crystal  theory  binding energy (BE) [eV]  memory window (MW) [V]  common logarithm of the retention lifetime in seconds  log10 of the erase time in seconds
threefold-coordinated oxygen vacancy adjacent to Mg in 5 nm HfO₂ on 3.4 nm SiO₂  VASP (PBEsol, Makov-Payne)  1.79  2.79  5.76  -3.37